rev-vdW-DF2 on r²SCAN+rVV10 geometries predicts that one HF molecule on free-standing monolayer h-BN with a triangular 16-atom hole (ten B and six N) whose 12 rim atoms are replaced by O (the relaxed defect's two sides differ, and one is called the upper) (remark: r2SCAN+rVV10 missed its lab check on the few such cases measured; partly strain, at r2SCAN+rVV10's lattice constant) has a barrier to pass through the sheet from its physisorption well on the upper side of 0.109 eV.